First-principles data

At the LDA level, B2 RuV (+1% (110) biaxial strain) shows a density of states within about 0.2 eV of the Fermi level of 1.689 states/eV per atom and a mean Fermi velocity of 2.904 10⁵ m/s.
At the r2SCAN level, PbCuPtMg (space group F-43m) shows a density of states within about 0.2 eV of the Fermi level of 0.269 states/eV per atom and a mean Fermi velocity of 8.936 10⁵ m/s.
At the PBEsol level, CoSc2 (space group I4/mcm) shows a density of states within about 0.2 eV of the Fermi level of 1.240 states/eV per atom.
According to MS-B86bl, LuScSe2 (space group P4/mmm) (remark: doubtful: the cell isn't fully relaxed) has a density of states within about 0.2 eV of the Fermi level of 0.545 states/eV per atom and a mean Fermi velocity of 6.890 10⁵ m/s.